First-principles data

crystal; symmetry; case; functional; remark; formation energy [eV]
BaMgAl2Si; Imm2; neutral Ba vacancy, 25-atom cell, from the pure elements; GGA-PBEsol; -; 3.0
monoclinic Ba2GeTe5; #8; neutral Vac_Te center (site 2 of 4), 32-atom supercell, elemental reference states; optB88-vdW; doubtful: it includes the strain energy of another functional's geometry; 0.2